DFT results

dissociation of adsorbed H2 into 2 adsorbed H on Si-terminated NiSi2(111) precovered with Si at 15.6 atoms/nm², 1.15 nm² cell | RPBE//rev-vdW-DF2 (remark: not checked against measurements) | reaction energy E_rxn, non-interacting separate adsorbates: -0.13 eV
Zn at the Ru/Ti coincidence interface (Ru(0001) ∥ Ti(0001)), one solute atom per 1.01 nm², matched at 16:13 surface cells, rotated by 13.9°, Ti strained by 2.2% and 2.2% | r²SCAN (remark: this method missed its lab check; an idealized interface, with no sites tried inside the Ti; the conductor would break within itself first) | Rice-Wang embrittlement energy per solute atom, signed negative for embrittlers and positive for cohesion enhancers, solute ending up on the Ti fracture surface: -0.03 eV | W_sep(segregated) − W_sep(clean), solute on the Ti free surface: 0.00 J m-2
Ru(10-10) surface carrying 2.2 adsorbed chlorine atoms per nm², with no termination before adsorption, reaction Cl(g) → Cl(surface), 0.92 nm² cell | r2SCAN+rVV10 (remark: this method missed its lab check; its electronic state is in doubt; r2SCAN+rVV10's magnetism here may be an artefact) | mean energy change of the reaction on going from zero to this coverage: -4.14 eV
P-4m2 phase of Si3Ge with lead substituted for 2.08% of its silicon atoms (7.5×10²⁰ dopants per cm³), ordered alloy, periodic array of neutral dopants, site beside 2 Si and 2 Ge, at the undoped r2SCAN lattice, site symmetry mm2, no spin-orbit coupling | r²SCAN (remark: not checked against measurements; another form is close in energy, and other methods may prefer it) | energy of the conduction-band valley at fractional position 0.33 along the Γ→Z line relative to the conduction-band minimum, undoped host: 0.189 eV | doping-induced change in the energy of the electron valley at 0.33 along the Γ→Z line above the conduction band edge: -0.012 eV
bare AlN(10-10), ordered monolayer of the sulfonic acid C4H10O3S (R-SO3H → RSO3* + H*, R = butyl, H* on a surface anion), 2.59 molecules per nm², 2 per cell | rev-vdW-DF2 (remark: this kind of calculation missed its lab check; such changes were mostly too negative) | ΔWF upon coating (vacuum-level offset, band bending not included): -0.37 eV
an extra B atom in amorphous Ru80P20, relaxed from the largest voids, mean over sites | RPBE on r2SCAN geometries (remark: not checked against measurements; a learned potential made the glass) | formation energy in the B-rich limit (bulk B reference): -0.47 eV
RuSi (Pm-3m), Br bound to the Si vacancy, Br next to 8 Ru and 6 Si, including the vacancy's formation, Br taken from Br2 gas, removed Si referred to the pure element | RPBE on rescaled r2SCAN geometries (remark: not checked against measurements) | solution energy E_sol excluding zero-point energy: 5.15 eV | solution energy E_sol with r²SCAN ZPE: 5.17 eV
Cu (Fm-3m), ordered Bi-for-Cu substitution (1 per 16 Cu sites), neutral Cu15Bi cell of symmetry Im-3m, in tension along [110], other stresses relaxed | GGA-PBEsol | true stress at 1% tensile strain: 1.03 GPa | true stress at 2.5% tensile strain: 2.31 GPa | true stress at 5% tensile strain: 3.40 GPa | true stress at 6.2% tensile strain: 3.58 GPa | true stress at 6.8% tensile strain: 3.64 GPa | true stress at 7.5% tensile strain: 3.60 GPa
hydroxylated wurtzite ZnO(0001), with 5.6 bridging OH per nm², surface O atom (bonded to 3 Zn, and to In of the adsorbate; 0.1 Å below the adsorbate-free surface's top heavy atom) beside the adsorbed product of the step O-H* + In(acac)3 → O-In(acac)2* + Hacac, coverage 0.92 per nm² | PBEsol ΔSCF on r2SCAN+rVV10 geometries (remark: its lab check passed, but had no case like this; the slab has an unscreened polarization field; the slab's own field lowers the top's lines by roughly 0.2 eV against the substrate's; the product may have lower forms) | O 1s binding energy (referenced to the vacuum level of the adsorbate-free surface, calibrated to one measured line): 532.83 eV | binding energy offset of the oxygen 1s photoemission peak from the substrate's own peak: -0.70 eV
elementary step N(CH3)2* → CH3NCH2* + H* on the Si termination of Mo3Si(110) at 8.9 nm⁻² C precoverage, 1.35 nm² cell | harmonic transition-state theory on optB88-vdW//rev-vdW-DF2 (remark: the same calculation in rev-vdW-DF2 missed its lab check on clean surfaces' barriers; the surface itself rearranges; the barrier may be too high, as the path starts above the reactants' lowest state; the layer rearranges into a higher form than its reference, and a lower one may exist; may include a further rebuilding of the surface) | base-10 logarithm of the forward reaction rate constant in s⁻¹ at 200 °C: -3.1 | base-10 logarithm of the forward reaction rate constant in s⁻¹ at 300 °C: -0.4 | base-10 logarithm of the forward reaction rate constant in s⁻¹ at 400 °C: 1.5 | 300 °C reverse rate constant per site at unit coverages, log10(k/s⁻¹): 3.3
HfC (Fm-3m), Os migration by the interstitial mechanism | PBEsol on r2SCAN geometries (remark: not checked against measurements) | barrier to long-range 3D migration: 0.91 eV | solution energy at the highest saddle point, relative to bulk Os: 10.54 eV
non-crystalline SiO2 carrying 4.1 OH per nm² of surface, O atom (in C3H7O2V; bonded to C and V; accepting an H bond from O) of the adsorbed product of the step O-H* + O-VO(OiPr)2* → (O)2VO(OiPr)* + iPrOH (earlier: VO(OiPr)3 binds at O-H and loses OiPr as iPrOH), coverage 0.69 per nm² | PBEsol ΔSCF on r2SCAN+rVV10 geometries (remark: its lab check passed, but had no case like this; one small patch, and a learned potential made the glass; the surface is metastable, as it has a lower form; the product may have lower forms) | O 1s binding energy (referenced to the vacuum level of the adsorbate-free surface, calibrated to one measured line): 538.07 eV | binding energy offset of the oxygen 1s photoemission peak from the substrate's own peak: -0.09 eV
Ge(100)-(2×1), with one SH and one H on each dimer, and every SH on the same side of the row, band of the Mo-O stretch of O bonded to Mo (the lower in wavenumber of 2 such; one mode per cell) at the reacting site after the step S-H* + MoO2Cl2 → S-MoO2Cl* + HCl, 1.3 nm² cell | rev-vdW-DF2 (remark: not checked against measurements; the product may have lower forms) | infrared intensity per cell for polarization perpendicular to the surface: 14 km/mol
aluminum (100) (clean starting surface, added fluorine coverage 0.8 nm⁻²), recoil ejection of AlF from the surface, kick along the outward normal to the group AlF as a whole with ligands that it shared with its neighbours, which has 8 Al-Al and 1 F-Al bonds to the surface and whose Al lies 1.16 Å below the highest atom, 1.27 nm² cell at 0 K, one trajectory after a recoil of 3.124 eV | r2SCAN molecular dynamics | maximum attractive force on the departing AlF: 1.28 eV/Å | height gain of the AlF at peak restoring force: 0.45 Å | θ of ejected AlF (from the normal, on clearing the surface): 7 deg | lateral KE of the ejected AlF as it comes clear: 0.00 eV | rotational and vibrational kinetic energy of AlF on leaving the surface: 0.38 eV | slab kinetic energy as AlF clears the surface: 0.20 eV
amorphous Ga-Zn oxide (Ga:Zn = 2:1), O atom (bonded to 2 Ga and 1 Zn at 1.82 to 2.04 Å), defect-free, quenched sample 7 | r²SCAN (remark: such values missed their lab check; a learned potential made the glass) | ¹⁷O quadrupolar coupling constant C_Q: 6.73 MHz | asymmetry η_Q of the quadrupole coupling tensor: 0.44
clean (110) facet of NiAl, ordered monolayer of the phosphonic acid C12H27O3P (R-PO(OH)2 → RPO3* + H2, R = dodecyl), 4.33 molecules per nm², 1 per cell | r2SCAN+rVV10 on rev-vdW-DF2 geometries (remark: not checked against measurements) | average reaction energy per adsorbate (uncoated surface and gas as reference, negative = favourable): -3.13 eV | Φ_bare: 4.90 eV
Nb2N (P-31m), Cd(N), the lowest of the inequivalent sites, rich limits set by the pure elements or spontaneous vacancies, ignoring other compounds | optB86b-vdW on r2SCAN geometries (remark: not checked against measurements) | solution energy of Cd under Nb-rich conditions, relative to bulk Cd: 6.36 eV | solution energy of Cd under N-rich conditions, relative to bulk Cd: 9.51 eV
Ti2AlC (P63/mmc), interstitial Sb | RPBE on r2SCAN geometries (remark: not checked against measurements; it pushes an atom of Al off its site) | Sb defect formation energy (reference: elemental bulk Sb): 0.21 eV
RuAl (Pm-3m), randomly placed Sn atoms on Al sites, 11.8 per 100 lattice sites, or 24% of the Al sites | GGA-PBEsol | typical nearest-neighbor distance d(Sn–Sn): 3.10 Å | typical d_NN(Sn→Al): 3.02 Å | typical d_NN(Sn→Ru): 2.62 Å | typical nearest-neighbor distance d(Al–Al): 2.97 Å | typical d_NN(Al→Ru): 2.57 Å | typical nearest-neighbor distance d(Ru–Ru): 2.97 Å
oxygen vacancy in amorphous indium–magnesium oxide (In:Mg atomic ratio 5:1), Fermi level at the conduction band minimum, against ½O2 | HSE06 (relaxed in HSE06) (remark: a learned potential made the glass; not checked against measurements) | standard deviation of the formation energy over sites, charge state +2: 0.74 eV
bare TiN(100) facet, reaction SiH3(NiPr2) → SiH3* + NiPr2* (dissociative adsorption), 1.16 nm² cell | r2SCAN+rVV10 (remark: this method missed its lab check on barriers; its electronic state is in doubt) | activation barrier relative to the adsorbed state: 1.35 eV | saddle-point energy relative to the separated reactants: -0.34 eV | energy barrier of the reverse step: 0.01 eV | overall activation energy, largest rise from any state to a later one: 1.35 eV
uncovered Mo(110) substrate, one impact of a neutral 75 eV Ar atom, incident along the normal, aimed at a point 0.1 Å from the highest Mo atom, on a line that passes 0.10 Å from Mo at the top and 1.47 Å from Mo 2.1 Å below the top, slab at 0 K | r²SCAN (remark: not checked against measurements; a longer run might end differently; not converged with the k-mesh; one trajectory, not a mean) | ΔE from the pre-impact slab and free projectile to the relaxed slab and everything that left it, at rest: 2.99 eV
OH-covered monoclinic HfO2(-111) (2.3 terminal OH nm⁻², 2.3 bridging OH nm⁻²), band of the rock of CH2 bonded to C and Si (mixed with the rock of CH3 bonded to C; rock of CH2 bonded to two C; the higher in wavenumber of 2 such; one mode per cell) at the reacting site after the step O-H* + Si(nPr)Cl3 → O-Si(nPr)Cl2* + HCl, 1.3 nm² cell | rev-vdW-DF2 (remark: not checked against measurements; the product may have lower forms) | infrared intensity per cell for polarization perpendicular to the surface: 2.2 km/mol
galena (PbS) (Fm-3m), N on S's site, in the growth that favours it most, with chemical potentials relative to the elements of -1.03 eV for N and -1.34 eV for S | r2SCAN+rVV10 with HSE06 band edges (remark: not checked against measurements) | formation energy in the +1 charge state with the Fermi level at the valence band maximum: 3.99 eV | formation energy in the -1 charge state with the Fermi level at the valence band maximum: 3.31 eV | energy of defect formation with the Fermi level at the gap centre: 2.91 eV